DFT results

| formula | space group | system | theory | result |
|---|---|---|---|---|
| NaTlS$_2$ | P$\bar{6}$m2 | - | HSE06 | calculated band gap E$_g$ 0.86 eV |
| AgHg2GaSe3S | Cm | - | r2SCAN | minimum optical phonon frequency ω$_{min}$ at the Γ point (imaginary modes negative) 18.27 1/cm |
| CuAuIn | Imma | - | PBEsol | volume per atom 18.7 Å3/atom |
| Hf$_2$PtNiGe$_2$ | R3m | - | CAM-B3LYP | volume per atom 18.0 Å3/atom |
| CoPt$_2$Pd$_2$ | I4mm | - | EAM (force field) | minimum optical phonon frequency ω$_{min}$ at the Γ point (imaginary modes negative) 68.95 1/cm |
| TaIrRhZn | I$\bar{4}$m2 | uniaxial [001] strain of +0.75% | PBEsol | DOS near E$_F$ (about ±0.2 eV) 0.306 states/eV per atom; mean carrier speed at the Fermi energy 7.047 10⁵ m/s; E(ε) − E(0) 0.499 meV/atom; uniaxial stress (tension positive) 1.259 GPa |
| V$_2$AuC | R$\bar{3}$m | - | PBEsol | mean ρ$_0$ × λ over crystal directions 11.52 10⁻¹⁶ Ω m²; product of resistivity and electron mean free path in the ab plane 9.549 10⁻¹⁶ Ω m²; c-axis resistivity scaling figure of merit (ρ$_{0λ}$) 19.58 10⁻¹⁶ Ω m²; Poisson's ratio (Voigt–Reuss–Hill average) 0.283; polycrystalline longitudinal sound velocity 5.802 km s⁻¹; transverse wave speed c$_T$ in a polycrystalline solid 3.191 km s⁻¹ |
| Y3Pd2Ga | P4/mmm | - | SG4 | volume per atom 21.3 Å3/atom |
| SrAl$_2$GaSi | I4mm | - | r2SCAN | DOS near E$_F$ (about ±0.2 eV) 0.418 states/eV per atom |
| ScAsO4 | Cmmm | - | MACE-MPA-0 (machine-learned potential) | bulk modulus B 169 GPa |
| Sr$_2$Pt$_2$GaGe | P4mm | - | HSE06 | DOS near E$_F$ (about ±0.2 eV) 0.569 states/eV per atom |
| CoCu$_2$In$_2$ | P3m1 | P = 16 GPa | PBEsol+DMFT | largest persistent d-electron local moment in the paramagnet 0.360 μ_B; largest instantaneous d-shell magnetic moment 1.397 μ_B; mass enhancement m*/m 1.435 |